HSE06@PBE run on Ga3In3Se4Te2 (Cm, monoclinic), freestanding sheet, 2 layers thick (remark: doubtful) finished: IP = 5.6 eV
DFT-PBEsol run on Ga4NiCo3Ir4Fe2Hf2 (Fmm2, orthorhombic) finished: DOS within ~0.4 eV of EF = 0.544 states/eV per atom, spin polarization near the Fermi level = -41.24 %, maximum local spin moment = 2.629 μB, excess enthalpy over a mechanical mixture of P-4m2 HfFeIr2Co2Ga2 and P-4m2 HfFeIr2Ni2Ga2 = -3.656 meV atom⁻¹
HSE06+D3(BJ) run on TaZr3Se8 (C2/m, monoclinic), freestanding sheet, number of layers: 1 finished: calculated VBM–CBM gap = 0.0 eV
DFT-HSE06 run on Mo4W2Nb(110) surface (Fmmm, orthorhombic), 6.4 Å thick film finished: E_vac − EF = 4.1 eV
DFT-r2SCAN run on Re3TaS4Te4 (R3m, rhombohedral), arsenic incorporated on the sulfur sublattice (As(S)) (next to 3 Re), sublattice concentration 1/16 finished: lattice parameter a = 7.095 angstrom, unit cell dimension c = 18.49 angstrom, mean dopant–neighbour distance over the 3 closest atoms = 2.481 angstrom, volume change per atom = 0.217 %
PET-OMat-S (machine-learned potential) run on Zn5Ni2La (Immm, orthorhombic) finished: lowest optical-branch frequency at the BZ center (negative for an imaginary mode) = 61.27 cm⁻¹
LDA+SOC run on Hf2N(001) surface (Pnnm, orthorhombic), 4.8 Å thick film finished: DOS within ~0.2 eV of EF = 0.888 states/eV per atom
DFT-PBEsol run on TiRhSi (Pnma) finished: V/N = 14 Å3/atom
PET-OMat-S+D3(BJ) (machine-learned potential) run on ordered In0.8Ga0.2As0.8Sb0.2 (Imm2, orthorhombic), neutral antisite gallium on the indium sublattice (Ga(In)) (site 1 of 4), relative to the pure elements, supercell of 30 atoms finished: ΔEf = -0.2 eV
N12-SX run on AlInSc(11-20) surface (P-6m2, hexagonal), 7.0 Å thick film finished: E_vac − EF = 4.1 eV
DFT-PBEsol run on Sn3Ge2Si2 (P1, triclinic), neutral antisite germanium on the tin sublattice (Ge(Sn)) (next to 3 Ge and 1 Sn), relative to the pure elements, supercell of 28 atoms finished: ΔEf = 0.0 eV
DFT-HSE06 run on SrRh2Zn (R-3m), (11-20) surface, 10.9 Å film (remark: doubtful: it includes the strain energy of another functional's geometry) finished: surface energy = 1.2 J m-2
PBEsol+DMFT run on CuBa2TeO6 (I4/mmm, tetragonal) finished: largest local d moment surviving at long times in the paramagnet = 0.913 μB, largest instantaneous d-electron local moment = 0.973 μB
PET-OMAD-S (machine-learned potential) run on Ag3CaSr2(10-10) surface (P-3m1, trigonal), 9.3 Å thick film finished: surface energy = 0.6 J m-2
HISS run on AlBAs2(11-20) surface (R3m, rhombohedral), 3.7 Å thick film finished: electron affinity χ = 4.2 eV
BEEF-vdW run on Pd4Ni4Ge5Si3 (Pm), Cu substituting for Ni (next to 5 Ge, 3 Ni, 1 Pd and 1 Si), 1 in 8 finished: DOS within ~0.4 eV of EF = 0.321 states/eV per atom
PBEsol+D3 run on InGa3P2As2 (Pmm2), neutral As vacancy (next to 4 Ga), 32-atom cell (remark: doubtful) finished: cell spin magnetic moment = 0.409 μB, maximum local spin moment = 0.042 μB
DFT-PBEsol run on ordered AlP0.75As0.25 (Pmm2, orthorhombic), germanium incorporated on the aluminum sublattice (Ge(Al)) (next to 4 P), sublattice concentration 1/16 (remark: doubtful: the moment doesn't fit the electron count, so bands are partly filled on this k-mesh) finished: cell spin magnetic moment = 0.701 μB, maximum local spin moment = 0.085 μB
rev-vdW-DF2 run on ordered Ta0.25Nb0.75Se2 (R3m, rhombohedral) finished: calculated VBM–CBM gap = 0.0 eV
DFT-r2SCAN run on In2Ti5Sb (I4/mmm, tetragonal) finished: lattice parameter a = 4.171 angstrom, unit cell dimension c = 16.83 angstrom
DFT-r2SCAN run on Ti4NbN4 (I4/m), neutral Ti-on-Nb antisite, 36-atom cell, from the pure elements finished: ΔEf = -0.9 eV
DFT-r2SCAN run on Ga6Ni4Ba (P-6m2, hexagonal), neutral nickel vacancy defect (Vac(Ni)) (8-fold site), relative to the pure elements, supercell of 33 atoms finished: ΔEf = 1.0 eV
rev-vdW-DF2 run on Ta2WMoS8 (P3m1), neutral Mo-on-Ta antisite (site 1 of 2), 48-atom cell, from the pure elements (remark: doubtful: it includes the strain energy of another functional's geometry) finished: ΔEf = 0.5 eV
DFT-HSE06 run on Mg2GeO4(010) surface (Pbam, orthorhombic), 18.0 Å thick film finished: surface energy = 1.3 J m-2